| crystal | space group | case | functional | remark | result |
|---|---|---|---|---|---|
| AlN | - | Cr substitutional on Al (Cr_Al), charge +1, spin 1, about C3v symmetry, nucleus: N with 1 Cr at 1.86 Å and 3 Al at 1.93 to 1.94 Å, 1.86 Å from the atom with the most spin, mean of 3 alike | DD-PBE0 on HSE06 geometries | - | isotropic ¹⁴N hyperfine coupling a -3.94 MHz; axial ¹⁴N hyperfine coupling b (A∥ = a + 2b) -1.17 MHz; quadrupole coupling eQVzz/h of ¹⁴N 0.71 MHz; net spin on the atom (in its Voronoi cell) -0.015 electrons |
| zircon-type ZrSiO₄ | - | Al–F defect pair (Al_Si–F_O), in the q = 0 charge state | DFT-r2SCAN | such values missed their lab check, which had only other elements | initial-state Zr 3d binding-energy shift from the perfect crystal (one atom 2.7 Å from the defect's centre) 0.07 eV; initial-state Zr 3d binding-energy shift from the perfect crystal (one atom 3.0 Å from the defect's centre) 0.24 eV; initial-state Zr 3d binding-energy shift from the perfect crystal (one atom 3.5 Å from the defect's centre) -0.20 eV; initial-state Zr 3d binding-energy shift from the perfect crystal (mean over 2 atoms 3.9 Å from the defect's centre) -0.23 eV |
| Al(111) (clean surface) | - | ordered monolayer of the alcohol C4H10O (R-OH → RO* + ½ H2, R = butyl), 3.63 molecules/nm², 1 per cell | BEEF-vdW on rev-vdW-DF2 geometries | not checked against measurements; a thicker slab binds a little more weakly | reaction energy per molecule (from the uncoated surface and the gas, negative if favourable) -1.22 eV |
| otherwise H-covered Si(110) | - | band of the umbrella of GeH3 bonded to Si (2 modes per cell) at the reacting site after the step Ge2H6(g) → GeH3* + GeH3* (at two top atoms that face each other across a trough (bare Si and bare Si)), 1.3 nm² cell | DFT-PBEsol | not checked against measurements; the product may have lower forms | infrared intensity (per cell, field normal to the surface) 120 km/mol |
| Si dangling bond (backed by two C and one N) with an added S near the nitrided SiO₂/4H-SiC(112̄0) interface | - | 0.7 Å deep in the 4H-SiC, measured from interface 2 | HISS | one site in one model; the site was built around H, so may be tight; a lower structure may be missing; not checked against measurements | binding energy (positive if bound) relative to a free S atom (charge +1 before and after) 1.08 eV; binding energy (positive if bound) relative to a free S atom (charge 0 before and after) 2.86 eV; binding energy (positive if bound) relative to a free S atom (charge -1 before and after) 4.27 eV; binding energy (positive if bound) relative to a free S atom (Fermi level at the VBM of 4H-SiC) 1.20 eV; binding energy (positive if bound) relative to a free S atom (Fermi level at mid-gap of 4H-SiC) 2.88 eV; binding energy (positive if bound) relative to a free S atom (Fermi level at the CBM of 4H-SiC) 4.27 eV |
| Ru(Me-amd)2(CO)2 adsorbed on Ru(0001) precovered with 7.5 O per nm² | - | 1.59 nm² cell, Me-amd: N,N'-dimethylacetamidinate | rev-vdW-DF2 | this method missed its lab check on clean surfaces | adsorption energy (negative if bound) -3.50 eV; change in adsorption energy from the clean surface (positive if weaker) 1.22 eV |
| amorphous In-Zn oxide (In:Zn = 5:1) | - | O atom (bonded to 2 In and 1 Zn; 1.64 Å from the defect) at interstitial H (charge +1; as a hydroxyl; nearest metals In at 2.5 Å, In at 2.6 Å, In at 2.7 Å, In at 2.8 Å and Zn at 2.9 Å) | DFT-r2SCAN | such values missed their lab check; a learned potential made the glass; the sign means little, as η is near 1 | quadrupole coupling C_Q of ¹⁷O 3.17 MHz; field-gradient asymmetry η 0.92 |
| beta-Ga₂O₃ | - | Hg substitutional on Ga (Hg_Ga), charge +1, spin 1, on the Ga site with 6 O at a mean 2.00 Å, about Cs symmetry, nucleus: O with 2 Ga at 1.83 Å and 1 Hg at 2.09 Å, 2.09 Å from the atom with the most spin | r2SCAN on HSE06 geometries | in a test radical the isotropic part was over 25% off the all-electron value | isotropic ¹⁷O hyperfine coupling a -36.7 MHz; axial ¹⁷O hyperfine coupling b (A∥ = a + 2b) -14.2 MHz |
| 2H-MoSe₂ (P63/mmc) doped on the Se site to I/(I + Se) = 6.25% (2.0×10²¹ cm⁻³) | - | layered bulk, neutral dopants in a periodic supercell, undoped r2SCAN+rVV10 lattice parameters, without SOC | r2SCAN on r2SCAN+rVV10 geometries | not checked against measurements | Fermi level above the conduction band edge (undoped host with as many electrons in rigid bands) 0.228 eV; density of states at the Fermi level (undoped host with as many electrons in rigid bands) 2e+22 per eV per cm³ |
| amorphous In-Ga-Zn-O (In:Ga:Zn = 4:2:3) | - | H atom (neighbours In at 2.08 Å (which has 4 O), In at 2.13 Å (5 O), In at 2.15 Å (5 O); nearest O at 2.58 and 2.73 Å) at an O vacancy holding one H (charge 0; as H on metal; the missing O was bonded to 3 In; nearest metals In at 2.0 Å, In at 2.0 Å, In at 2.3 Å, Zn at 2.8 Å and Zn at 3.0 Å) | HSE06 on r2SCAN geometries | not checked against measurements; a learned potential made the glass; it may ionize in a larger cell; this form is never the stable one in HSE06 | isotropic ¹H hyperfine coupling 131 MHz; principal ¹H hyperfine value (smallest in size) 127 MHz; principal ¹H hyperfine value (middle in size) 127 MHz; principal ¹H hyperfine value (largest in size) 138 MHz |
| aqueous oxidation of the Ge-H bond of GeH2(GeH3)-H (a cluster model of germanium) by H2O2 with F⁻ | - | 3 additional explicit water molecules, 1 M preassociated etchant, single-step oxidation | ωB97M-V/SMD//B3LYP-D4 | this method missed its lab check; the change with temperature is unreliable; B3LYP-D4 and ωB97M-V disagree, so the saddle may be misplaced; probably too high, as this functional overestimates saddles with a long O-O bond; ωB97M-V's barriers for Ge and SiGe are far above those from measured etch rates | Gibbs energy barrier at 80 °C (largest rise from the reactants or any minimum reached first) 175.8 kJ/mol; log10 of the Eyring rate per bond in s⁻¹ (80 °C, 1 mol/L of preassociated etchant) -13.1 |
| 4H-SiC | P6₃mc, hexagonal | B–vacancy defect pair (B_C–V_Si), at the h site of Si and the k site of C, spin moment 2 μB in charge state -1 and 1 μB in charge state -2 | DFT-HSE06 | the same atoms are lower as another defect; such energies were too low in their lab check | vertical emission energy if radiative (electron capture at charge -1) 0.44 eV; vertical photoionization energy (electron release from charge -2) 1.11 eV; vertical emission energy if radiative (hole capture at charge -2) 2.03 eV; vertical photoionization energy (hole release from charge -1) 2.70 eV |
| Al8SbAs7 | F-43m | interstitial P, an ordered alloy | DFT-r2SCAN | a lower state may be missing | unpaired electrons (charge +1) 0.0; unpaired electrons (charge 0) 1; unpaired electrons (charge -1) 0.0 |
| bare AlN(112̄0) surface | - | neutral B atom on Al's site, 1.07 nm² supercell | HSE06-D3(BJ)//r2SCAN+rVV10 | r2SCAN+rVV10 missed its lab check | segregation energy from the fifth atomic layer to the top atomic layer (negative if favourable) -2.46 eV; segregation energy from the fifth atomic layer to the second atomic layer (negative if favourable) -0.33 eV; segregation energy from the fifth atomic layer to the third atomic layer (negative if favourable) -0.03 eV; segregation energy from the fifth atomic layer to the fourth atomic layer (negative if favourable) -0.09 eV |
| clean rutile SnO₂(110) | - | ordered monolayer of the thiol C6H5F9S (R-SH → RS* + H*, R = 1H,1H,2H,2H-perfluorohexyl, H* on a surface anion), 1.86 molecules/nm², 2 per cell | rev-vdW-DF2 | this kind of calculation missed its lab check; sensitive to the slab's thickness; such changes were mostly too negative | change in work function on coating (the step in the vacuum level, with no band bending) -0.57 eV |
| the aqueous conversion of [Ru(NO3)(OH)3(H2O)2] (octahedral, triplet, ligand bound by 1 O) to [Ru(NO3)(OH)3(H2O)] (trigonal bipyramidal, singlet, ligand bound by 1 O) | - | balanced by liquid water; ligand, in any protonation state: nitrate | ωB97M-V/SMD//B3LYP-D4 with no outer waters | not checked against measurements | standard Gibbs energy change at 25 °C -8.2 kJ/mol |
| the gas-phase ligand exchange WO(CH3)2F2 + Al(CH3)3 → WO(CH3)3F + Al(CH3)2F | - | - | transition-state theory with Eckart tunneling on ωB97M-V//ωB97X-D3(BJ) | not checked against measurements; in ωB97M-V at 300 °C it's limited by collisions, so only an upper bound; overstated, as the saddle lies below the reactants | log10 of the reaction probability per collision (100 °C, high-pressure limit) 0.0; log10 of the reaction probability per collision (200 °C, high-pressure limit) 0.0; log10 of the reaction probability per collision (300 °C, high-pressure limit) -0.2; log10 of the reaction probability per collision (400 °C, high-pressure limit) -0.7 |
| surface reaction AlH(CH₃)₂(ads) → Al(CH₃)₂(ads) + H(ads) on Al/Ir-terminated IrAl(110) with 15.6 Ir adatoms per nm² | - | supercell area of 1.02 nm² | r2SCAN+rVV10//rev-vdW-DF2 | the same calculation in rev-vdW-DF2 missed its lab check on clean surfaces' barriers; the clean surface was searched harder than the layer; the clean surface's value is doubtful | energy of the transition state less that on the clean surface, both relative to the gas -0.37 eV |
| HfSiO4 | I41/amd | interstitial Pt, in the lowest form on its migration path | DFT-PBEsol | not checked against measurements | lowest principal value of the elastic dipole (positive if it expands the crystal) (charge +2, Fermi level at the valence band top) 8.9 eV; middle principal value of the elastic dipole (positive if it expands the crystal) (charge +2, Fermi level at the valence band top) 18.1 eV; highest principal value of the elastic dipole (positive if it expands the crystal) (charge +2, Fermi level at the valence band top) 23.2 eV |
| SiO₂(101) (α-cristobalite, 4.9 single silanols/nm²) | - | band of the O-H stretch of OH bonded to Hf (the 3rd highest in wavenumber of 3 such; one mode per cell) at the reacting site after the step O-Hf(C5H5)(OH)2* + H2O → O-Hf(OH)3* + CpH (earlier: HfCp(NMe2)3 binds at O-H and loses NMe2 as HNMe2, then H2O replaces the grafted group's NMe2 with OH, releasing HNMe2 (twice)), 1.6 nm² surface cell | r2SCAN+rVV10 | such values missed their lab check in r2SCAN+rVV10; the product may have lower forms | harmonic wavenumber 3814 cm-1; anharmonic wavenumber (Morse estimate) 3629 cm-1; harmonic wavenumber with D in place of H 2776 cm-1 |
| C_O-F complex near the a-HfO₂/a-In₂O₃ interface | - | 2.3 Å into the a-In₂O₃ from interface 1 | DFT-HSE06 | one site in one model; its depth differs with its charge | net spin moment (charge state +3) 0.00 μB |
| solid Cr(C10H12O2)(CO)3 (C10H12O2 has SMILES CC1(c2ccccc2)OCCO1) | - | molecular solid, space group: P1̄, formula units per primitive cell: 2 | r2SCAN-D4//rev-vdW-DF2 | the same calculation in rev-vdW-DF2 missed its lab check on differences between like compounds; melting and decomposition are ignored; this method overstates metal-organics' vapor pressures, on average over tenfold | log10 of the vapor pressure in Pa (25 °C) -1.9; log10 of the vapor pressure in Pa (75 °C) 0.8; log10 of the vapor pressure in Pa (125 °C) 2.9; log10 of the vapor pressure in Pa (175 °C) 4.4; sublimation temperature at a vapor pressure of 1 Torr 378 K |
| a free-standing (001) film of 6 cation layers cut from polar orthorhombic (Pca21) HfO2 | - | polar axis c, 1×2 cell, with 2 × (OH⁻ added on the positive face and H⁺ added on the negative face), doped with 2 Lu for Hf and 1 O vacancy per 52 Å² cell, dopants in the outermost cation layer at the polarization's negative face | r2SCAN on r2SCAN+rVV10 geometries | not checked against measurements; sensitive to the arrangement of H | change on doping in the vacuum-level step (polarization's positive face minus polarization's negative face) -0.94 eV |
| hydroxylated m-HfO₂(1̄11) (2.3 terminal OH nm⁻², 2.3 bridging OH nm⁻²) | - | reaction Ru(dmbd)(CO)3 → Ru(dmbd)(CO)2* + CO (neutral ligand's displacement; dmbd = 2,3-dimethylbutadiene), 1.31 nm² supercell | r2SCAN+rVV10 | not checked against measurements; the barrier may be largely the molecule's release from another site | activation barrier (from the adsorbed state) 1.58 eV; transition-state energy (relative to the separated reactants) 0.47 eV; reverse barrier (from the adsorbed products) 0.51 eV; overall barrier (largest rise from any state to a later one, desorption included) 1.58 eV |